With r2SCAN meta-GGA, we obtain for the (11-20) surface of ScVO3 [R-3] (7.7 Å film) a net magnetic moment of 0.40 μB/atom.

Calculations on neutral W_Co (next to 4 Al, 4 Co and 4 W) in tetragonal TiWCo3Al3 [P-4m2] (32-atom cell) with r2SCAN meta-GGA yield a density of states within about 0.4 eV of the Fermi level of 0.572 states/eV per atom, a spin polarisation near the Fermi level of -26.36 %, a net spin moment of the cell of 21.23 μB and a largest spin moment on one atom of 1.820 μB.